Computed values

Calculations on Sr$_2$AlGaP$_4$O$_{16}$ in C2/m with SevenNet-0 (machine-learned potential) yield a formation energy from the elements of -2.44 eV atom⁻¹.
Calculations on NaFeSO4F in P-1 with r2SCAN yield a lattice parameter a of 5.468 angstrom, a unit-cell parameter b of 5.469 angstrom and a c-axis length of 7.164 angstrom.
Calculations on a neutral Se interstitial in Zn7Se5Te2 in R3m (42-atom cell, from the pure elements) with HSE06 (remark: doubtful: it includes the strain energy of another functional's geometry) yield a ΔE$_f$ of 2.05 eV.
Calculations on a slab model of the (11$\bar{2}$0) surface of Ba-La-Au compound BaLaAu$_4$ (about 7 Å thick (on the ordered crystal's own axes), with Ag for the outermost Au) with AM05 yield a WF of 2.86 eV.
Calculations on the (010) surface of Ag2ZnIn2S5 in Cm (7.9 Å film) with PBEsol yield a conduction band minimum below the vacuum level of 4.55 eV.
With SCAN, we obtain for Ba$_2$Ga$_2$O$_5$ (barium gallium oxide) in C2/m a CBM effective mass of 0.36 m0.
Calculations on the (010) surface of BaHOCl in Pnma (4.8 Å film) with HSE12 yield a conduction band minimum below the vacuum level of 1.06 eV.
Calculations on the (010) surface of Cd$_3$S$_2$Te in Fdd2 (12.8 Å film) with r2SCAN yield a conduction band minimum below the vacuum level of 4.22 eV.
With r2SCAN, we obtain for a Se$_{Te}$ center (site 3 of 6) in MgCd$_2$Zn$_3$Te$_6$ (magnesium cadmium zinc telluride) in Pmm2 (1 in 12) a lattice parameter a of 4.425 angstrom, a unit-cell parameter b of 4.429 angstrom, a c-axis length of 18.98 angstrom, a ⟨d$_{NN}$⟩ (dopant site, 4-fold coordination) of 2.526 angstrom and a relative change in mean atomic volume of -1.760 %.
With HSE06, we obtain for the Mg-Zr compound MgZr$_2$ in C2/m a theoretical bandgap of 0.00 eV.
With LDA, we obtain for Ge substituting for Sn in Ti2NbSn in P42/mmc (1 in 8) a DOS within ~0.4 eV of E$_F$ of 1.383 states/eV per atom.
Calculations on the Rh-Zn-Bi compound RhZnBi$_4$ in P4/mmm with optB88-vdW yield an atomic volume of 28.6 Å³ per atom.